* 3C-SiC (F-43m), V_C–O_C pair, 3C polytype, charge +1, spin 1/2, about Cs symmetry, nucleus: C with 4 Si at 1.87 to 1.90 Å, 1.87 Å from the atom with the most spin, mean of 2 alike: HSE06 hybrid DFT ¹³C hyperfine tensor eigenvalue with the smallest absolute value 20.4 MHz, ¹³C hyperfine tensor eigenvalue with the second-largest absolute value 20.7 MHz, largest-magnitude principal value of the ¹³C hyperfine tensor 37.6 MHz, core-polarization contribution to the ¹³C isotropic hyperfine coupling constant -5.62 MHz